| Crystal | Symmetry | Case | Method | Remark | Formation energy (charge +4, Fermi level at VBM) [eV] | Formation energy (charge +3, Fermi level at VBM) [eV] | Formation energy (charge +2, Fermi level at VBM) [eV] | Formation energy (charge +1, Fermi level at VBM) [eV] | Formation energy (charge 0, Fermi level at VBM) [eV] |
|---|---|---|---|---|---|---|---|---|---|
| rhombohedral Li4NbO12Ta3 | R3 | cobalt-for-lithium substitution, 3a position (0, 0, 0.75), optimal growth conditions for forming this defect | r2SCAN with HSE06 band edges | further charges may be stable | -7.85 | -7.11 | -5.72 | -3.23 | 0.76 |